When a nearest-neighbor C$_{O}$–Ga$_{i}$ pair in β-Ga$_{2}$O$_{3}$ (space group C2/m, No. 12) (q = +3, 3-coordinate O site, point group C1) is calculated with r2SCAN, the bond length C-O (at the defect) is 1.553 Å and the net spin moment is 0 μB.
When the Sb$_{W}$ defect in WC (space group P$\bar{6}$m2, No. 187) (Δμ$_{i}$ ≤ 0 and vacancy E$_{f}$ ≥ 0 as the only bounds on the rich limits, no limits from other compounds) is calculated with PBEsol on r²SCAN geometries (remark: not checked against measurements), the solution energy (W-rich, Sb from bulk Sb) is 6.19 eV and the solution energy (C-rich, Sb from bulk Sb) is 5.70 eV.
We ran transition-state theory on r²SCAN+rVV10 on the etch step CH3F(g) → CH3 (on 1 Sb) + F (on 1 Ga) (CH3F breaking its C-F bond) on bare GaSb(110) (1.58 nm² cell) (remark: not checked against measurements) and found that its log10 of the rate of crossing the barrier in s⁻¹ (from the gas at 1 Torr, per free site, 25 °C) is -1.5, its log10 of the rate of crossing the barrier in s⁻¹ (from the gas at 1 Torr, per free site, 250 °C) is -0.1, its log10 of the rate of crossing the barrier in s⁻¹ (from the gas at 1 Torr, per free site, 600 °C) is 0.9, its log10 of the rate constant of crossing the barrier in s⁻¹ (from the adsorbed state, 25 °C) is 2.0, its log10 of the rate constant of crossing the barrier in s⁻¹ (from the adsorbed state, 250 °C) is 5.9 and its log10 of the rate constant of crossing the barrier in s⁻¹ (from the adsorbed state, 600 °C) is 8.0.
When an ordered monolayer of the carboxylic acid C7H5F9O2 (R-COOH → RCOO* + ½ H2, R = 1H,1H,2H,2H-perfluorohexyl) on bare NiAl(110) is calculated with r²SCAN+rVV10 on rev-vdW-DF2 geometries (remark: this kind of calculation missed its lab check), the packing density with the lowest energy per molecule (out of 2.47, 2.89 and 3.46) is 2.89 molecules/nm².
When a foreign Cu atom on the (111) crystal face of Co (space group Fm$\bar{3}$m, No. 225) (Cu substituting for an edge Co atom of the close-packed B-type step (triangular microfacet) on unreconstructed vicinal (332), terrace width 11.3 Å, one Cu per 7.3 Å of step) is calculated with r²SCAN+rVV10 on rescaled PBEsol geometries, the magnetic moment of Cu is 0.0 μB.
We ran PBEsol ΔSCF on r²SCAN+rVV10 geometries on a C atom (in C7H10NZr; bonded to 3 H and N) of the adsorbed product of the step O-Zr(C5H5)(NMe2)2* → O-Zr(C5H5)(NMeCH2)* + HNMe2 (earlier: ZrCp(NMe2)3 binds at O-H and loses NMe2 as HNMe2) on hydroxylated monoclinic ZrO2(-111), with 4.5 bridging OH per nm² (coverage 0.75 per nm²) (remark: not checked against measurements; the product may have lower forms) and found that its core-level C 1s binding-energy shift (relative to C bonded to 3 H and N in gaseous ZrCp(NMe2)3) is -0.76 eV.
We ran LAK on r²SCAN geometries on an O atom (bonded to 1 In and 2 Ga; 3.90 Å from the defect) at an O vacancy (charge +2; the missing O was bonded to 2 In, 1 Ga and 1 Zn; nearest metals In at 2.3 Å, In at 2.3 Å, Ga at 2.3 Å, Zn at 2.4 Å and Ga at 3.6 Å) in amorphous multicomponent oxide with In, Ga and Zn cations in a mole ratio of 3:2:1 (remark: such values missed their lab check; a learned potential made the glass; includes a lasting rearrangement of the glass) and found that its quadrupole coupling C_Q of ¹⁷O is 4.30 MHz.
We ran r2SCAN on an O atom (bonded to 1 In and 3 Zn; 2.88 Å from the defect) at an O vacancy holding one H (charge -1; as H on metal; the missing O was bonded to 1 Ga and 2 Zn; nearest metals Zn at 1.4 Å, Ga at 1.8 Å, Zn at 2.0 Å, Zn at 3.4 Å and In at 3.6 Å) in amorphous multicomponent oxide with In, Ga and Zn cations in a mole ratio of 1:1:4 (remark: such values missed their lab check; a learned potential made the glass; it may ionize in a larger cell; metals trap two of the electrons, and in HSE06 such forms are almost never as stable as charge +1) and found that its quadrupole coupling C_Q of ¹⁷O is -2.45 MHz and its field-gradient asymmetry η is 0.37.
We ran optB88-vdW on rev-vdW-DF2 geometries on an ordered monolayer of the thiol C8H18S (R-SH → RS* + ½ H2, R = octyl) on bare (110)-oriented copper surface (3.72 molecules/nm², 1 per cell) (remark: not checked against measurements; noisy by about 0.05 eV) and found that its work function of the uncoated surface is 4.75 eV.
We ran r²SCAN+rVV10 on a free-standing (001)-cut membrane of rutile-structured TiO$_{2}$ (P42/mnm) comprising 10 cationic layers (2×2 surface unit cell, area 84 Å², HF adsorbed on both sides, 8 on each) (remark: not checked against measurements) and found that its surface stress along the cell's 9.17 Å edge (positive if tensile) is -1.59 N/m, its surface stress perpendicular to the cell's 9.17 Å edge (positive if tensile) is -0.33 N/m and its magnitude of the shear surface stress along the cell's 9.17 Å edge is 0.00 N/m.
When Zn on La's site in hexagonal La2O3 (space group P-3m1) (charge -2, spin 1/2, about Cs symmetry, nucleus: O with 1 Zn at 2.14 Å and 3 La at 2.40 to 2.43 Å, 2.14 Å from the atom with the most spin, mean of 3 alike) is calculated with HSE06 (remark: this charge is never the stable one), the isotropic ¹⁷O hyperfine coupling a is -55.4 MHz, the axial ¹⁷O hyperfine coupling b (A∥ = a + 2b) is -5.95 MHz, the quadrupole coupling eQVzz/h of ¹⁷O is -2.51 MHz, the field-gradient asymmetry η is 0.25, the net spin on the atom (in its Voronoi cell) is 0.050 electrons and the net s spin on the atom (in its PAW sphere) is 0.006 electrons.
When a Ga atom (bonded to 5 O; to 4 O without the defect; 3.32 Å from the defect) at interstitial H (charge -1; as a hydroxyl; nearest metals Ga at 2.2 Å, Zn at 2.5 Å, Ga at 2.5 Å, Ga at 2.7 Å and Ga at 3.1 Å) in gallium zinc oxide (amorphous, 5 Ga per 1 Zn) is calculated with r2SCAN (remark: not checked against measurements; a learned potential made the glass; metals trap two of the electrons; includes a lasting rearrangement of the glass; without the cell's charged background, about 0.2 eV higher per unit of positive charge; with the core hole its sign may differ), the initial-state Ga 1s binding-energy shift (relative to its element's mean in the defect-free film) is -0.27 eV and the initial-state Ga 1s binding-energy shift (relative to the same atom without the defect) is -0.28 eV.